Simulation summary

compound  space group  system  theory  remark  result
α-MgAgSb  -  native Mg interstitial  HSE06  further charges may be stable  transition level ε(2+/+) measured from the VBM 0.28 eV; transition level ε(2+/+) measured down from the CBM 0.01 eV; transition level ε(+/0) measured from the VBM 0.30 eV; donor ionization energy (+/0) 0.00 eV
Mg2Al2Se5  P-3m1  vacant Al site  r2SCAN+rVV10 with HSE06 band edges  -  number of unpaired electrons per defect of charge +1 0.00; number of unpaired electrons per defect of charge -1 0.00; number of unpaired electrons per defect of charge -2 1; number of unpaired electrons per defect of charge -3 0.00
clinoenstatite (MgSiO3)  P2_1/c  antisite Si on the Mg sublattice, at (0.24, 0.01, 0.46) on a 4e lattice site  DD-RSH-CAM  further charges may be stable  ZPL position for hole capture by a center of charge +1 6.02 eV; dFC (hole capture, initial charge state +1) 2.59 eV; mean phonon energy ħω for hole capture at q = +1 70 meV; lower-bound Huang-Rhys factor for capture of a hole by the defect with charge +1 36.8; crossing-point barrier for nonradiative multiphonon hole capture by the center in charge state +1 1.13 eV; free-to-bound emission peak (radiative hole capture, initial q = +1) 3.43 eV
In3GaO6  R-3  Ga vacancy, site 3a at 0 0 0  r2SCAN with HSE06 band edges  further charges may be stable  number of unpaired electrons per defect of charge +2 1; number of unpaired electrons per defect of charge +1 0.00; number of unpaired electrons per defect of charge 0 1; number of unpaired electrons per defect of charge -2 1; number of unpaired electrons per defect of charge -3 0.00
chalcopyrite ZnGeAs2  I-42d  vacant Zn site  r2SCAN with HSE06 band edges  -  acceptor ionization energy (0/−) 0.01 eV; transition level ε(0/−) measured down from the CBM 1.02 eV; transition level ε(−/2−) measured from the VBM 0.06 eV; transition level ε(−/2−) measured down from the CBM 0.98 eV
B0.923In0.077P  F-43m  random mixed crystal  r2SCAN  -  average B–P nearest-neighbor distance 1.99 Å; average In–P nearest-neighbor distance 2.36 Å
Sr2BiIrO6  R-3  (0001)-oriented surface, a half-occupied layer of Bi termination above Sr, from the bulk band edges  r2SCAN  -  EA 3.15 eV
Se2S  C2  N on S's site, in the growth that favours it most  r2SCAN+rVV10 with HSE06 band edges  -  ΔEf(q = +1) with the Fermi energy at the VBM 3.15 eV; ΔEf(q = 0) with the Fermi energy at the VBM 3.44 eV; ΔEf(q = -1) with the Fermi energy at the VBM 4.26 eV
Pr2AuP3  Pnma  (101)-oriented surface, a half-occupied layer of P termination above P  r2SCAN  -  scalar surface stress ½ Tr f (positive if tensile) 1.4 N/m
AgBiCu2F8  I422  (112)-oriented surface, F termination above F, F, F and AgBiCu2, from the bulk band edges  HSE06  -  EA 3.95 eV
wurtzite ZnO  P6_3mc  Sn-vacancy pair (Sn_Zn–Vac_Zn)  HSE06  -  transition level ε(2+/+) measured from the VBM 0.06 eV; transition level ε(2+/+) measured down from the CBM 2.47 eV; transition level ε(+/0) measured from the VBM 0.47 eV; donor ionization energy (+/0) 2.06 eV
Mo0.5W0.5O3  P2_1/c  random mixed crystal  r2SCAN  -  average volume per atom 13.4 Å³ per atom